Crystal & Space group & Functional & Atomic volume [A^3/atom] \\
\hline
TiGa$_{2}$Al$_{3}$ & P$\bar{4}$m2, no. 115 & PBEsol & 16.4 \\
Cs$_{2}$Rb$_{2}$AuI$_{2}$Br & Cmmm, no. 65 & PET-MAD-S 1.6+D3(BJ) (machine-learned potential) & 48.5 \\